formula & space group & case & functional & result \\
\hline
HfTi$_2$Al & Cmcm & - & r2SCAN & volumetric mass density 7.01 g/cc; formation energy with respect to competing phases 16 meV/atom; cohesive energy 5.10 eV atom⁻¹; N(E$_F$) 0.53 per eV per atom \\
Mn2Zn & P6/mmm & - & PBE & volumetric mass density 7.50 g/cc; formation energy with respect to competing phases 101 meV/atom; cohesive energy 2.89 eV atom⁻¹; N(E$_F$) 0.71 per eV per atom \\
RbAuTe & Pmma & - & r2SCAN & volumetric mass density 6.12 g/cc; formation energy with respect to competing phases -66 meV/atom; cohesive energy 2.94 eV atom⁻¹ \\
Ca$_3$AlAs$_3$ & Pnma & - & r2SCAN+rVV10 & volumetric mass density 3.63 g/cc; formation energy with respect to competing phases -28 meV/atom; cohesive energy 4.07 eV atom⁻¹ \\
SrTlP & P6$_3$/mmc & - & r2SCAN & volumetric mass density 6.44 g/cc; formation energy with respect to competing phases 349 meV/atom; cohesive energy 2.91 eV atom⁻¹; N(E$_F$) 0.11 per eV per atom \\
ordered CoSb$_{1.5}$As$_{1.5}$ & R-3 & - & PBE & volumetric mass density 7.13 g/cc; formation energy with respect to competing phases 32 meV/atom; cohesive energy 3.59 eV atom⁻¹; N(E$_F$) 0.00 per eV per atom \\
SrRhCuP$_2$ & P4/nmm & - & r2SCAN & volumetric mass density 5.81 g/cc; formation energy with respect to competing phases 41 meV/atom; cohesive energy 4.44 eV atom⁻¹; N(E$_F$) 0.41 per eV per atom \\
LaRhZn2 & Cmcm & - & r2SCAN & volumetric mass density 7.88 g/cc; formation energy with respect to competing phases -17 meV/atom; cohesive energy 3.68 eV atom⁻¹; N(E$_F$) 0.47 per eV per atom \\
LaNi4B4 & P42/n & - & r2SCAN & volumetric mass density 7.05 g/cc; formation energy with respect to competing phases 80 meV/atom; cohesive energy 5.66 eV atom⁻¹; N(E$_F$) 0.33 per eV per atom \\
Zr2Pt & Pnma & no spin & r2SCAN & volumetric mass density 10.01 g/cc; cohesive energy 6.50 eV atom⁻¹; N(E$_F$) 0.773 per eV per atom \\
MnInO$_3$ & Pnma & - & PBE & volumetric mass density 6.52 g/cc; formation energy with respect to competing phases 75 meV/atom; cohesive energy 4.65 eV atom⁻¹; N(E$_F$) 0.15 per eV per atom \\
SrLa$_2$BeO$_5$ & I4/mcm & - & r2SCAN & volumetric mass density 6.23 g/cc; formation energy with respect to competing phases 55 meV/atom; cohesive energy 6.42 eV atom⁻¹ \\